UNi8 (I4/mmm), (301) facet, no spin by r²SCAN → surface energy 1.92 J m-2
ScZr2Sb (P42/mmc), (211) surface by r2SCAN+rVV10 → E_vac − EF 3.42 eV